crystal	case	functional	remark	result
bare Cu2O(111)	Ga atom (in C2H6Ga; bonded to 2 C, and to 2 O of the surface) of reacted GaMe3 (split into C2H6Ga (on O) and CH3O (with O from the slab, with no bond to the surface)), coverage 0.81 per nm²	PBEsol ΔSCF on r2SCAN+rVV10 geometries	not checked against measurements; another termination may be more stable; the surface is metastable, as it has a lower form; includes a rearrangement of the slab; other products may be lower	core-level Ga 2p3/2 binding-energy shift (relative to Ga bonded to 3 C in gaseous GaMe3) -1.21 eV
amorphous In-Ga-Zn oxide (In:Ga:Zn = 2:1:3)	In atom (bonded to 6 O; to 5 O without the defect; 3.06 Å from the defect) at an O vacancy (charge +2; the missing O was bonded to 2 In and 1 Zn; nearest metals Zn at 2.4 Å, Zn at 2.6 Å, In at 2.7 Å, In at 3.0 Å and In at 3.1 Å)	r2SCAN	not checked against measurements; a learned potential made the glass; without the cell's charged background, about 0.2 eV higher per unit of positive charge; with the core hole its sign may differ	initial-state In 1s binding-energy shift (relative to its element's mean in the defect-free film) 0.41 eV; initial-state In 1s binding-energy shift (relative to the same atom without the defect) 0.22 eV